Calculated properties

Compound; Space group; System; Method; Remark; Result
Al5Ga3N8; P3m1; P3m1 atomic arrangement with 38% mixed pairs; r2SCAN; -; calculated direct gap Eg,dir 3.613 eV
Cu4LiPAs2; P4/mmm; P = 4 GPa; PBEsol; doubtful; min. As–1NN distance 2.378 Å